Simulation summary

With HSE06, we obtain for F2LiO2P [C2/c] a theoretical bandgap energy of 7.8 eV.
Calculations on Br4STaTl [C2] with r2SCAN+rVV10 yield a theoretical bandgap energy of 2.2 eV.
Calculations on nickel zinc nitride (Ni6Zn2N) [P4/mmm] with r2SCAN yield a theoretical bandgap energy of 0.0 eV.
With HSE06, we obtain for yttrium indium aluminum sulfide (YIn2AlS6) [C2/c] a theoretical bandgap energy of 2.8 eV.
With HSE06, we obtain for cesium yttrium scandium selenide (Cs3Y2ScSe6) [C2/m] a theoretical bandgap energy of 2.5 eV.
With r2SCAN+rVV10, we obtain for calcium telluride (Ca3Te2) [R-3m] a theoretical bandgap energy of 0.0 eV.
With HSE06, we obtain for SnSO4 [P21/c] a theoretical bandgap energy of 5.5 eV.
Calculations on C38H32As2 [C2] with HSE06 yield a theoretical bandgap energy of 4.4 eV.